Simulation summary

α-Ga2O3 (R-3c) doped with Nb on 6.25% of the Ga sites (2.6×10²¹ cm⁻³), periodic array of neutral dopants, at the undoped r2SCAN lattice, no spin-orbit coupling | LAK on r²SCAN geometries (remark: not checked against measurements) | Nb d-band center (majority spin, in the conduction band) relative to the valence band maximum: 5.12 eV | lower edge of the majority-spin Nb d band in the conduction band relative to the VBM: 5.01 eV | top of the majority-spin Nb d level in the conduction band above the valence band edge: 5.22 eV | filling fraction of the majority-spin Nb d state in the conduction band: 0.0 % | share on Nb of the majority-spin Nb d level in the conduction band: 79 %